We ran r2SCAN on Hf2WSiC4 (space group P3m1) (at 6 GPa) and found that its volume per atom is 13.3 A^3/atom.